Experiment gives InS (Pnnm) an electron mass of 0.4 m_e (orthorhombic). According to PBEsol+D3(BJ), indium(II) sulfide [Pnnm] has an average electron effective mass of 0.44 m0. According to HSE06, La3CdO4 [Pm-3m] has a density of states within about 0.4 eV of the Fermi energy of 0.296 states/eV per atom. According to PBEsol, Y2FeO4 [I4/mmm] (at 2 gigapascals) has a total magnetic moment per atom of 0.36 μB per atom. According to r2SCAN, BaLaTi2N5 [P4/mmm] (+1.5% uniaxial strain parallel to [001]) has a ⟨ε_⊥⟩ of -0.342 %. According to r²SCAN+D3(BJ), CuOF [Pna21] has a density of states within about 0.4 eV of the Fermi energy of 0.384 states/eV per atom, a spin polarization around the Fermi energy of -20.79 % and a maximum local spin moment of 0.926 μB. At the Stillinger-Weber (force field) level, Zn4S2SeTe [Ama2] shows an isotropic aggregate V_S of 2.729 km s⁻¹ and an elastic Debye temperature θ_D of 320.2 K. At the r2SCAN level, Pb2CdSSe2 [I4mm] shows an atomic volume of 26.6 Å³/atom. According to r2SCAN, TaWMo2S8 [P3m1] (remark: doubtful: it includes the strain energy of another functional's geometry) has a formation energy from the elements of -1.02 eV per atom.